- OsTiBiO6(110) surface (space group Pna21): r²SCAN surface formation energy 0.88 J m-2
- WO3 (tungsten trioxide) (space group R3c), (01-12) face: r2SCAN+rVV10 surface formation energy 0.62 J m-2
- Ta4C3 (space group P4122), (111) surface: r²SCAN surface formation energy 2.89 J m-2
- AgCu2AsS4 (space group I-4), (121) surface: r2SCAN+rVV10 (remark: may be polar) surface formation energy 0.50 J m-2
- Mn4Co8Si2AsP (space group P4/mmm), (110) surface: r²SCAN surface formation energy 2.05 J m-2
- MnPdPt (space group Pmmm), (211) surface: r²SCAN surface formation energy 1.87 J m-2
- AgGaS2 (silver gallium sulfide) (space group P63/mmc), (11-28) face: r²SCAN (remark: perhaps lowered by a distortion) surface formation energy 0.20 J m-2
- AgNi3Fe2O4(BO3)2 (space group P21/c), (010) surface: r2SCAN+U (remark: may be polar) surface formation energy 1.14 J m-2